{"compound": "Li₂PtS₂", "space_group": "Immm, orthorhombic", "method": "r2SCAN+SOC", "spin splitting ΔE_VB [meV]": 0.00, "spin-splitting parameter α of the valence band [eV Å]": 0.00, "spin-orbit-induced spin splitting in the conduction band [meV]": 0.00, "linear spin-splitting coefficient of the conduction band [eV Å]": 0.00}
{"compound": "LaAg₂Zn₁₀", "space_group": "Fmmm, orthorhombic", "method": "r²SCAN", "hyperbolic bandwidth [eV]": 0.00, "interband ε_2 averaged over 800–2500 nm": 55}